| compound | symmetry | case | theory | remark | result | measured |
|---|---|---|---|---|---|---|
| WRuSiGe3 | Cm | - | r2SCAN | - | average Ru-site bond length (10 nearest neighbors) 2.662 Å | - |
| BeZnSn2As4 | I-42m | - | MACE-MPA-0 (machine-learned potential) | - | elastic stiffness constant C44 36.19 GPa; polycrystalline Poisson's ratio ν (Hill average) 0.308; polycrystalline longitudinal elastic wave velocity v_l 4.432 km/s; polycrystalline transverse sound velocity 2.334 km/s; Θ_D (elastic) 267.8 K | - |
| LiFeF6 | P312 | same cell size and shape as LiRuF6 | HSE06 | - | magnetic moment per atom 0.38 μB per atom | - |
| ε-Bi2O3 | - | -1.5% isotropic strain within the (100) plane | r2SCAN | - | lowest ω_opt(Γ) (< 0 if imaginary) 30.96 cm-1; orientationally averaged electronic relative permittivity ε_r,∞ 5.161; long-wavelength index of refraction (isotropic average) 2.272 | unstrained Bi2O3 (cubic): refractive index 2.42 (at 589 nm) |
| BaSrTlTaO6 | F-43m | - | PBEsol | doubtful | reciprocal of the direction-averaged inverse hole effective mass 0.613 m_e | - |
| La2Ni2AlSi | P4mm | - | AM05 | - | computed E_g 0.00 eV | - |
| KRb3Sr4As4 | I4mm | - | r2SCAN+SOC | - | atomic volume 39.3 Å³/atom | - |
| vacancy-ordered double perovskite Cs2SnBr6 | - | - | PBEsol | doubtful | orientationally averaged electronic relative permittivity ε_r,∞ 3.641; long-wavelength index of refraction (isotropic average) 1.908 | - |